First-principles data

splitting of the germanium model compound Ge(GeH<sub>3</sub>)(OH)<sub>2</sub>-GeH<sub>3</sub> at the Ge-Ge bond by the OH⁻ anion in water, 6 further explicit waters, etchant at 1 mol/L, associative path; ωB97M-V/SMD//B3LYP-D4 (remark: this method missed its lab check); G<sub>rel</sub> of the product complex (25 °C, reference: infinitely separated reactants) -15.9 kJ/mol
OH⁻-induced Si–Si cleavage of SiH(SiH<sub>3</sub>)<sub>2</sub>-SiH<sub>3</sub> in water (cluster model for Si), 4 further explicit waters, etchant at 1 mol/L, associative path; r2SCAN-D4/SMD//B3LYP-D4 (remark: this method missed its lab check); G<sub>rel</sub> of the product complex (25 °C, reference: infinitely separated reactants) -53.6 kJ/mol
Si–O bond cleavage in Si(OSiH<sub>3</sub>)(OH)F-OSiH<sub>3</sub> (SiO<sub>2</sub> cluster model) by two HF molecules in aqueous solution, 3 further explicit waters, etchant at 1 mol/L, its parts already together, associative path; ωB97M-V/C-PCM//B3LYP-D4 (remark: this method missed its lab check); G<sub>rel</sub> of the product complex (25 °C, reference: infinitely separated reactants) 25.8 kJ/mol
P–O bond cleavage by H2O in the PSG cluster model PO(OH)<sub>2</sub>-OSi(OH)<sub>3</sub> in aqueous solution, 3 further explicit waters, in pure water, associative path; ωB97M-V/C-PCM//B3LYP-D4 (remark: this method missed its lab check); G<sub>rel</sub> of the product complex (25 °C, reference: infinitely separated reactants) -5.3 kJ/mol
aqueous cleavage of the Si-B bond of SiH2(OH)-BH3⁻ (a cluster model of boron-doped silicon) by F⁻ with NH4⁺, 3 further explicit waters, etchant at 1 mol/L, its parts already together, direct path with no adduct; r2SCAN-D4/SMD//B3LYP-D4 (remark: this method missed its lab check); G<sub>rel</sub> of the product complex (25 °C, reference: infinitely separated reactants) -67.9 kJ/mol